Formula & Space group & Case & Method & Remark & Result \\
\hline
Ti₅NbC₆ & C2/m & - & PET-OMat-S (machine-learned potential) & - & Hill-averaged shear modulus G_H 170.1 GPa; E_VRH 417.0 GPa; Poisson's ratio (Voigt–Reuss–Hill average) 0.226; speed of sound (longitudinal, polycrystalline) 9.456 km s⁻¹; polycrystalline shear wave velocity 5.625 km s⁻¹; Debye temperature from elastic wave velocities 849.2 K \\
Hg3ZnS2Se2 & Cmm2 & neutral Hg-on-Zn antisite, 32-atom cell, from the pure elements & hybrid DFT (HSE06) & doubtful: it includes the strain energy of another functional's geometry & defect formation enthalpy ΔH_f 1.27 eV \\